ZrW₂MoSe₃S₅ (Pm), +0.5% uniaxial strain along [100] / rev-vdW-DF2 / V/N: 20 A^3/atom
La₄Li₄SiGe₃ (C2) / PET-MAD-S 1.6 (machine-learned potential) / formation energy from the elements: -0.5 eV/atom
Cu₂SiSe₃ (Cc), +3% biaxial strain in the (100) plane / DFT-PBEsol / median energy of optical transitions: 2.557 eV / strain energy E_s: 15.50 meV atom⁻¹ / half-trace of the in-plane stress tensor (compression negative): 3.976 GPa
Cd3Zn5S4Se4 (P3m1) / DFT (LDA) / computed VBM–CBM gap: 0.7 eV
CaPdCl₄ (I4/mcm) / DFT-HSE06 / computed minimum direct band gap: 2.512 eV
CsMnVF₆ (P-31c) / DFT-PBEsol / computed VBM–CBM gap: 0.0 eV
C₁₂H₈N₂O₄ (P-1) / r2SCAN+D3(BJ)-ATM / formation energy from the elements: -0.4 eV/atom
Mg₃CdPbSeTe₄ (Cm) / GW (G0W0 from r2SCAN) / computed VBM–CBM gap: 2.5 eV
C₆H₁₄As₄O₄Te₂ (P-1) / rVV10 / lowest ω_opt(Γ) (< 0 if imaginary): 10.30 1/cm
Ta2Se8ICl (P1) / r2SCAN+D3(BJ) / density of states within about 0.4 eV of the Fermi energy: 0.375 states/eV per atom
Zr₂STe₃ (Pm) / vdW-DF / density of states within about 0.2 eV of the Fermi energy: 0.188 states/eV per atom
Cu₄In₃Bi (Cm) / HSE12 / density of states within about 0.4 eV of the Fermi energy: 0.270 states/eV per atom